{"compound": "β-Si3N4(0001) with 6.0 OH and 6.0 NH per nm²", "system": "Al atom (bonded to 3 C, and to O of the surface) of intact adsorbed AlMe3, coverage 0.67 per nm²", "method": "r²SCAN+rVV10", "remark": "the surface is metastable, as it has a lower form", "smallest bonded Al–C distance [Å]": 1.96, "d_max(Al–C) [Å]": 1.98, "interatomic distance of the Al-O bond (adsorbate to substrate) [Å]": 1.96, "height h above the top non-H atom of the adsorbate-free slab [Å]": 1.9}